DFT results

compound	case	functional	remark	result
amorphous phase of In-Ga-Zn-O with 5:1:3 cation stoichiometry	O atom (neighbours Ga at 1.84 Å (which has 4 O), Zn at 1.94 Å (4 O), In at 2.13 Å (5 O); 2.44 Å from the defect) at an O vacancy with one H 2.4 Å away (charge -1; as H on metal; the missing O was bonded to 2 In, 1 Ga and 1 Zn; the metals nearest to the vacant site are In at 1.5 Å, In at 1.8 Å, Zn at 2.6 Å, Ga at 2.9 Å and Zn at 3.7 Å)	r2SCAN ΔSCF	not checked against measurements; a learned potential made the glass; it may ionize in a larger cell; metals trap two of the electrons, and in HSE06 such forms are almost never as stable as charge +1; without the cell's charged background, about 0.2 eV higher per unit of positive charge	XPS chemical shift ΔEb of the O 1s level relative to its mean in the defect-free film -0.36 eV
MgZnO₂ (Pmc21) with 12.5% of the Mg sites occupied by In (2.6×10²¹ cm⁻³)	long-range-ordered alloy, regularly spaced neutral dopants, constrained to the pristine r2SCAN cell, no SO coupling	HSE06 on r2SCAN geometries	not checked against measurements	free-electron density normalized to the dopant density (n/N_dop) 1; calculated intrinsic band gap of the host material 3.845 eV